According to DFT (r2SCAN), KMg2BO3Br2 (space group R32) has a formation energy of -2.51 eV/atom.
At the DFT (r2SCAN) level, In3P2As (space group C222) shows a formation energy of -0.38 eV/atom.
According to hybrid DFT (HSE06), TaMo2 (space group Cmcm) has a formation energy of -0.19 eV/atom.
According to GAM, W3Nb (space group Pmm2) has a formation energy of 0.17 eV/atom.
At the MACE-MPA-0 (machine-learned potential) level, LaLuCo2Si2 (space group Imma) (remark: doubtful: it relaxed to a cell whose proportions differ from the given one's by over 8%) shows a formation energy of -0.70 eV/atom.
At the GAM level, LaFeGa5 (space group P4/mmm) (remark: not the ground state; doubtful) shows a formation energy of -0.31 eV/atom.
At the OFR2 level, GaAlNAs (space group P2221) (remark: doubtful: it includes the strain energy of another functional's geometry) shows a formation energy of -0.45 eV/atom.
According to hybrid DFT (HSE06), Li2GeTe3 (space group Imm2) has a formation energy of -0.60 eV/atom.
According to r2SCAN+SOC, ordered Mg0.8Cd0.2Te (space group R3m) (remark: doubtful: it includes the strain energy of another functional's geometry) has a formation energy of -0.95 eV/atom.
At the TPSS level, MgZrIrCo (space group F-43m) (remark: doubtful: it includes the strain energy of another functional's geometry) shows a formation energy of -0.46 eV/atom.
At the SG4 level, BaZn4Ge2Si (space group P4/mmm) (remark: doubtful: it includes the strain energy of another functional's geometry) shows a formation energy of -0.24 eV/atom.
At the DFT (PBEsol) level, Rb3TlIn4Se4 (space group Cm) shows a formation energy of -0.66 eV/atom.
According to MS0, ScZr4Cu (space group P4/mmm) has a formation energy of -0.06 eV/atom.
According to r2SCAN+SOC, Pd2AgS3 (space group P-3m1) has a formation energy of -0.34 eV/atom.
At the LAK level, TaMoSiC3 (space group P3m1) (remark: doubtful: it includes the strain energy of another functional's geometry) shows a formation energy of 0.16 eV/atom.
At the hybrid DFT (HSE06) level, MgBeSi2As4 (space group I-4) shows a formation energy of -0.31 eV/atom.
At the DFT (LDA) level, Hf3ZrCN3 (space group Pm-3m) (remark: doubtful: it includes the strain energy of another functional's geometry) shows a formation energy of -1.92 eV/atom.
According to r2SCAN+D3(BJ)-ATM+SOC, GaAl2B2As5 (space group R3m) (remark: doubtful: it includes the strain energy of another functional's geometry) has a formation energy of -0.15 eV/atom.
According to DFT (r2SCAN), KInCl3 (space group R3) has a formation energy of -1.66 eV/atom.
At the hybrid DFT (HSE06) level, LiHgSeI (space group R3m) shows a formation energy of -0.84 eV/atom.
According to MACE-MPA-0 (machine-learned potential), Hf2AlO (space group P63/mmc) has a formation energy of -1.34 eV/atom.
According to DFT (r2SCAN), Ca6TiS8 (space group Fm-3m) has a formation energy of -2.27 eV/atom.
At the OFR2 level, WCoPt (space group Imm2) shows a formation energy of -0.14 eV/atom.
According to optPBE-vdW, YLu3Sb2Se2 (space group Cm) (remark: doubtful: it includes the strain energy of another functional's geometry) has a formation energy of -1.35 eV/atom.
At the DFT (PBEsol) level, Sc2SeP (space group R-3m) shows a formation energy of -1.71 eV/atom.
At the DFT (LDA) level, SrTaIr2Al (space group I-4m2) shows a formation energy of -0.58 eV/atom.
According to DFT (PBEsol), NaCu2PSeS3 (space group Cm) has a formation energy of -0.46 eV/atom.
At the DFT (LDA) level, V5RuGe2 (space group P-4m2) (remark: doubtful: it includes the strain energy of another functional's geometry) shows a formation energy of -0.46 eV/atom.
According to vdW-DF3-opt1, BaMgS2 (space group Pmmn) has a formation energy of -1.95 eV/atom.
At the DFT (PBEsol) level, Ni4AuCuSn2 (space group Amm2) shows a formation energy of -0.13 eV/atom.
According to DFT (r2SCAN), Mg2Rh6C (space group Fm-3m) has a formation energy of -0.30 eV/atom.
At the DFT (PBEsol) level, Li2CaSiS4 (space group I-42m) shows a formation energy of -1.38 eV/atom.